Q: What does HSE06+D3(BJ) give for $\mathrm{Sn_{Ga}}$ (site 2 of 3) in rhombohedral ordered Ga$_{1.5}$Al$_{0.5}$S$_{3}$ [R3] (1 in 9) (remark: doubtful)?
A: The calculated widest gap in the density of states around E$_{F}$ is 1.388 eV, the total spin magnetic moment of the cell is 0.498 μ_B and the maximum atom-resolved spin moment is 0.142 μ_B.

Q: What does PBE0@PBE give for monoclinic CdZn$_{5}$S$_{4}$TeSe [Cm]?
A: The calculated E$_{gap}$ is 2.61 eV.

Q: What does PBEsol give for RuPd2NiGe2 [P-4m2]?
A: The lowest zone-centre optic mode frequency (negative when imaginary) is 81.77 cm-1.

Q: What does revPBE give for the (11$\bar{2}$0) face of hexagonal RhCo intermetallic [P$\bar{6}$m2] (8.0 Å film)?
A: The density of states within about 0.2 eV of the Fermi energy is 1.340 states/eV per atom, the spin polarisation near the Fermi level is -34.30 % and the maximum atom-resolved spin moment is 2.118 μ_B.

Q: What does MACE-MPA-0 (machine-learned potential) give for HfZr2W3N6 [P3]?
A: The bulk elastic modulus is 245 GPa.

Task: estimate the PBEsol result for C substituting for N (next to 3 Mo and 3 W) in WMo3N4 [P-3m1] (1 in 16).
Answer: substitution energy 0.43 eV

Q: What does LDA give for neutral $\mathrm{C_{i}}$ in A7 antimony (32-atom cell, from the pure elements) (remark: doubtful: it includes the strain energy of another functional's geometry)?
A: The ΔE$_{f}$ is 4.20 eV.

Task: estimate the LDA result for monoclinic TiMoS$_{4}$ (titanium molybdenum sulfide) [Cm].
Answer: lowest zone-centre optic mode frequency (negative when imaginary) 146.0 cm-1